Computed values

r2SCAN predicts that interstitial H in amorphous In-Hf-Zn oxide (In:Hf:Zn = 3:1:2) (mean over O sites bonded to 3 In) (remark: a learned potential made the glass; not checked against measurements) has an energy relative to the average O site, charge +1 of -0.30 eV.